First-principles data

PET-MAD (a learned potential) gives the Si³⁺–Si³⁺–O jump of B in model B of the SiO2/Si(001) interface (entry 2, 2.26 Å Si–Si bond, 125° Si–O–Si angle) a reaction energy of the hop of -2.97 eV and a migration barrier of 0.848 eV. HSE06 predicts that H hopping along Si⁰-Ge(for Si²⁺)-CH2(for O) at a Si(110)/SiO2 interface, model H (entry 20: Si-Si 2.40 Å, Si-O-Si 129°) at +3.0% strain has a reaction energy of the hop of -0.276 eV and a migration barrier of 1.66 eV. PET-MAD (a learned potential) predicts that Si hopping along Ge(for Si³⁺)-O-Ge(for Si⁴⁺) at a Si(110)/SiO2 interface, model D (across 3: Si-O-Si 125°) at -3.0% strain has a reaction energy of the hop of 0.875 eV and a migration barrier of 1.24 eV. PET-MAD (a learned potential) gives the O–Si(IV)–O hop of antimony around site 60 (∠Si–O–Si = 131° and 129°) in model C of amorphous SiO2 a reaction energy of the hop of 0.0342 eV and a migration barrier of 1.54 eV.